First-principles data

bcc Mo, -2.25% biaxial strain parallel to (111), zero out-of-plane strain
functional: r2SCAN meta-GGA
mean nearest-neighbor separation: 2.676 Å
min. Mo–1NN distance: 2.676 Å
longest Mo–X distance (X = first-shell neighbor): 2.731 Å